Computed values

| Formula | Symmetry | Functional | Energy of mixing from SiC and GeC in the P63mc structure [meV/atom] |
|---|---|---|---|
| ordered Si₀.₇₅Ge₀.₂₅C | Cm | DFT-PBEsol | 9.873 |